Computed values

| Formula | Space group | System | Method | Density of states within about 0.4 eV of the Fermi level [states/eV per atom] |
|---|---|---|---|---|
| Co3NiSi8 | R-3m | at p = 10 GPa | DFT-PBE | 0.254 |